DFT results

Task: estimate the RPBE-D3//r2SCAN+rVV10 result for Sn(NMe2)4 adsorbed on Si0.5Ge0.5(100)-(2×1), with one H on each dimer atom (coverage 0.82 per nm², reacted: split into SnC6H18N3 (on Ge) and C2H6N (on Si), 1 Sn-N bond opened) (remark: not checked against measurements; one random arrangement of the alloy; other products may be lower).
Answer: reactive adsorption energy from the gas (negative if exothermic) -1.32 eV

Task: estimate the HSE06-D3//r2SCAN+rVV10 result for SiMe3(OMe) adsorbed on hydroxylated monoclinic HfO2(-111), with 2.3 terminal OH and 2.3 bridging OH per nm² (coverage 0.76 per nm², reacted: split into SiC3H9 (on O) and CH3O (on Hf), 1 Si-O bond opened) (remark: not checked against measurements; other products may be lower).
Answer: reactive adsorption energy from the gas (negative if exothermic) -1.57 eV

Q: What does rev-vdW-DF2//r2SCAN+rVV10 give for HI/Ge(100)-p(2×2), clean surface with buckled dimers (coverage 0.78 per nm², reacted: split into I (on Ge) and H (on Ge), 1 I-H bond opened) (remark: the same calculation in r2SCAN+rVV10 missed its lab check)?
A: The reactive adsorption energy from the gas (negative if exothermic) is -1.91 eV.

Task: estimate the ωB97M-V//r2SCAN+rVV10 result for Hf(NMe2)4 adsorbed on hydroxylated bixbyite In2O3(111), with 3.4 bridging OH per nm² (coverage 0.56 per nm², reacted: HfC8H25N4 (with H from the surface, on In and O)) (remark: not checked against measurements; other products may be lower).
Answer: reactive adsorption energy from the gas (negative if exothermic) -2.80 eV